{"formula": "Ge2SiC", "sg": "R3m", "xc": "DFT (LDA)", "electronic density of states near the Fermi level (within about 0.2 eV) [states/eV per atom]": 0.278, "mean magnitude of the group velocity on the Fermi surface [10⁵ m/s]": 8.299}
{"formula": "HgPbSSe", "sg": "Pmm2", "xc": "DFT (LDA)", "electronic density of states near the Fermi level (within about 0.2 eV) [states/eV per atom]": 0.172, "mean magnitude of the group velocity on the Fermi surface [10⁵ m/s]": 6.040}
{"formula": "V2O3", "sg": "R-3m", "xc": "PBE+rVV10L", "electronic density of states near the Fermi level (within about 0.2 eV) [states/eV per atom]": 0.455}
{"formula": "Ta3PbC2Ge2", "sg": "Cmm2", "xc": "DFT-PBEsol", "electronic density of states near the Fermi level (within about 0.2 eV) [states/eV per atom]": 0.619}
{"formula": "NiZn", "sg": "R-3m", "case": "on the lattice of CuZn", "xc": "DFT-PBE", "electronic density of states near the Fermi level (within about 0.2 eV) [states/eV per atom]": 0.780, "maximum local spin moment [Bohr magnetons]": 0.000}
{"formula": "NiAs-type TiS", "case": "+0.8% axial strain in the [0001] direction", "xc": "DFT-PBEsol", "electronic density of states near the Fermi level (within about 0.2 eV) [states/eV per atom]": 0.530, "strain-induced change in total energy [meV/atom]": 0.484, "uniaxial normal stress (compression negative) [GPa]": 2.039}
{"formula": "MnFeNi2", "sg": "Pmmm", "case": "+1% biaxial strain in the (100) plane", "xc": "DFT-PBE", "electronic density of states near the Fermi level (within about 0.2 eV) [states/eV per atom]": 0.837, "spin polarization around the Fermi energy [%]": -51.61, "maximum local spin moment [Bohr magnetons]": 3.367, "strain-induced change in total energy [meV/atom]": 2.064, "mean in-plane stress (negative in compression) [GPa]": 2.892}
{"formula": "TiN", "case": "+3.6% shear, axes [110] and [001]", "xc": "WC", "electronic density of states near the Fermi level (within about 0.2 eV) [states/eV per atom]": 0.406, "mean magnitude of the group velocity on the Fermi surface [10⁵ m/s]": 7.209, "strain-induced change in total energy [meV/atom]": 6.082, "τ_shear [GPa]": 5.903}